LaZnF$_{5}$ [C2/c] by r²SCAN shifted to the HSE06 gap -> refractive index along the b axis at 589 nm 1.47, refractive index along the c axis at 589 nm 1.48, refractive index n at 589 nm for polarisation normal to (100) 1.49
ScMg3Pd4 [P4/mmm] by r²SCAN -> atomic volume 16.3 Å3/atom
C$_{15}$H$_{14}$N$_{2}$O$_{4}$ [C2/c] by r²SCAN+rVV10 -> electric field gradient (EFG) V$_{zz}$ at nitrogen nuclei -9.78 ×10²¹ V/m², EFG asymmetry parameter η at the N site 0.33, absolute value of the nuclear quadrupole coupling constant of nitrogen 4.83 MHz, highest-frequency N NQR line 4.02 MHz
Zr$_{9}$Mo$_{4}$Ni [P6$_{3}$/mmc] by r²SCAN -> B$_{0}$ 135 GPa
CaSn$_{2}$N$_{2}$ [R$\bar{3}$m] by r²SCAN+rVV10 -> electron occupation of the 5s subshell per tin atom 1.6, mean energy of the filled tin 5s states measured from the valence band edge -5.22 eV, electron occupation of the 5p subshell per tin atom 1.6, mean energy of the filled tin 5p states measured from the valence band edge -2.67 eV, electron occupation of the 2p subshell per nitrogen atom 4.4, mean energy of the filled nitrogen 2p states measured from the valence band edge -2.90 eV
ZrPt$_{8}$Al$_{2}$ [Immm] by r²SCAN -> E$_{f}$ -0.84 eV per atom
LaMgAg$_{4}$In$_{2}$ [R$\bar{3}$m] by r²SCAN -> wavelength at the reflectance minimum 520 nm, reflectivity at the dip 51 %
TiSi [Cmcm] by r²SCAN -> absorption cross section per particle volume (C$_{abs}$/V) for a small sphere immersed in water, 400 to 700 nm 15 μm²/μm³, absorption cross section per particle volume (C$_{abs}$/V) for a small sphere immersed in water, 700 to 1350 nm 5.5 μm²/μm³
CsTaSiS$_{5}$ [P$\bar{1}$] by r²SCAN+rVV10 -> conduction-band effective mass at 4° from the a axis 0.21 m₀, electron effective mass at 20° from the b axis 1.1 m₀
CaSc2Pd3 [P4/mmm] by r²SCAN (remark: metallic, and in good metals electrons carry most of the heat) -> κ$_{el}$ at 300 K from the Wiedemann–Franz relation 70 W/(m·K), bulk-to-shear modulus ratio 2.73, longitudinal sound velocity 4.49 km s⁻¹, speed of sound (transverse waves) 2.23 km s⁻¹, mean acoustic wave velocity 2.50 km s⁻¹, Debye temperature 278 K, glass limit of κ$_{lat}$ 0.70 W/(m·K)
SrPdGe [P2$_{1}$3] by r²SCAN -> imaginary dielectric function ε$_{2}$ (interband only) at 0.5 eV 40, imaginary dielectric function ε$_{2}$ (interband only) at 0.75 eV 41, imaginary dielectric function ε$_{2}$ (interband only) at 1 eV 31, imaginary dielectric function ε$_{2}$ (interband only) at 1.25 eV 22, imaginary dielectric function ε$_{2}$ (interband only) at 1.5 eV 16, imaginary dielectric function ε$_{2}$ (interband only) at 2 eV 16
Hg3CdTe4 [P-43m] by r²SCAN+rVV10 -> imaginary dielectric function ε$_{2}$ (interband only) at 0.5 eV 3.0, imaginary dielectric function ε$_{2}$ (interband only) at 0.75 eV 3.0, imaginary dielectric function ε$_{2}$ (interband only) at 1 eV 3.2, imaginary dielectric function ε$_{2}$ (interband only) at 1.25 eV 3.5, imaginary dielectric function ε$_{2}$ (interband only) at 1.5 eV 4.2, imaginary dielectric function ε$_{2}$ (interband only) at 2 eV 12